We ran r2SCAN on r2SCAN+rVV10 geometries on a C atom (in C8H10O2Ru; bonded to O and Ru, and to 3 Mo of the surface; one of 2 alike) of reacted tricarbonyl(2,3-dimethylbutadiene)ruthenium (split into C8H10O2Ru (on Mo) and CO (on Mo)) on clean Mo(110) (θ = 0.89 nm⁻²) (remark: other products may be lower) and found that its ground-state q_Bader(C) is -0.09 e, its Bader charge of C with the core hole (hole charge included) is -0.64 e and its Bader electrons gained by the adsorbate upon core-hole creation (overestimates the charge transfer) is 1.05.

We ran ωB97M-V//r2SCAN+rVV10 on the reaction O-H* + O-Si(nPr)(OMe)2* → (O)2Si(nPr)(OMe)* + MeOH (later ligand exchange; following O-H* + Si(nPr)(OMe)3 → O-Si(nPr)(OMe)2* + MeOH; the grafted Si is bonded to one O of the surface) on amorphous SiO2 with 4.1×10¹⁴ OH/cm² (1.45 nm² surface cell) (remark: not checked against measurements; one patch of a glass that a learned potential made) and found that its ΔE_rxn (separated products) is 0.69 eV, its ΔE_rxn (adsorbed products, before desorption) is 0.36 eV and its desorption energy of the gaseous product is 0.33 eV.

We ran optB88-vdW//rev-vdW-DF2 on the reaction Ru(C2H5)Cp(CO)2* → Ru(C2H4)Cp(CO)2* + H* on Ru(0001) (remark: the same calculation in rev-vdW-DF2 missed its lab check) and found that its intrinsic activation energy of the surface step, from the adsorbed reactant is 0.76 eV and its apparent activation energy relative to the gas-phase reactant is -1.88 eV.

When an O atom (bonded to 2 In and 2 Zn; 3.46 Å from the defect) at interstitial H (charge +1; as a hydroxyl; nearest metals Zn at 2.4 Å, Ga at 2.5 Å, Ga at 2.6 Å, In at 2.8 Å and In at 3.0 Å) in amorphous InGaZnO4 of low density (4.75 g/cm³) is calculated with LAK on r2SCAN geometries (remark: such values missed their lab check; a learned potential made the glass; includes a lasting rearrangement of the glass), the ¹⁷O quadrupolar coupling constant C_Q is 2.06 MHz.

We ran HSE06-D3(BJ)//r2SCAN+rVV10 on the reaction Hf* + Cl* + CH3OH(g) → Hf(OCH3)* + HCl(g) at a top Hf atom (originally bonded to 4 O and 3 Cl) on Cl-terminated m-HfO2(-111) (9.2 Cl nm⁻²) (1.31 nm² surface cell) (remark: not checked against measurements; includes the strain of a crowded layer; may include a rearrangement of the surface) and found that its reaction energy ΔE for taking up the ligand is -0.42 eV.